{"compound": "Sr₂VInAl₂S₈", "space_group": "P-42m, No. 111", "method": "vdW-DF", "remark": "doubtful", "hole mass (harmonic mean over directions) [m_e]": 1.358}
{"compound": "La₂NiSn₄", "space_group": "Amm2, No. 38", "method": "PBEsol", "density of states within about 0.2 eV of the Fermi level [states/eV per atom]": 0.510}